orthorhombic ordered Cs0.5Rb0.5Sr0.5Ca0.5As (space group Pmm2, orthorhombic)
functional: GGA-PBEsol
remark: doubtful
orientationally averaged electronic relative permittivity εr,∞: 6.218
orientationally averaged refractive index in the long-wavelength limit: 2.494

rhombohedral LaPdCu2 (space group R3m, rhombohedral)
functional: HSE
remark: without LO-TO splitting
ω_max(Γ): 201 1/cm

cubic LiCu2Ge (space group Fm-3m, cubic)
functional: GGA-PBEsol
e-ph coupling constant: 0.349
mean free path of electrons at 300 K: 15.25 nm

orthorhombic In4GaP4Bi (space group Imm2, orthorhombic)
functional: r²SCAN
mean atomic volume: 26.8 Å³/atom